Simulation summary

| Crystal | Case | Method | Remark | Minimum adsorbate–surface O–Mo distance [angstrom] | Intra-adsorbate C–H bond length [angstrom] | r(C–C) within the adsorbate [angstrom] | Intra-adsorbate C–O bond length [angstrom] |
|---|---|---|---|---|---|---|---|
| CH3CH2O adsorbed on the Mo(110) surface precovered with 5.3 × 10^14 I atoms/cm² | 1.12 nm² cell | rev-vdW-DF2 | the layer rearranges into a higher form than its reference, and a lower one may exist | 2.11 | 1.10 | 1.50 | 1.46 |